- InPt2Ba2 in Immm, no. 71: r2SCAN elastic constant C44 18.0 GPa, elastic constant C55 20.6 GPa, elastic constant C66 27.3 GPa